Simulation summary

Crystal, Symmetry, Method, Energy relative to the C2221 structure [meV/atom]
alpha-quartz SiO2, P3221, BLYP, 15.53